DFT results

- the reaction N2O* → N2* + O* on Ru(0001): RPBE//rev-vdW-DF2 activation barrier from the adsorbed reactant 0.08 eV, energy of the transition state relative to the gas-phase reactant -0.12 eV